Simulation summary

* YScO<sub>3</sub> in No. 185: PBE0 DFT-PBE0 energy gap E<sub>g</sub> 5.62 eV; vs lab value: YScO3 (phase not stated): band gap = 5.8 eV (film, co-sputtered on Ge)